At the r²SCAN level, CrNb3C3 in No. 160 shows a density of 7.526 g/cm³, a mean distance to the nearest neighbour of 2.137 Å, a lattice constant a of 3.098 Å, a lattice constant c of 29.21 Å and a mean distance from the Cr site to its 3 nearest neighbours of 1.971 Å.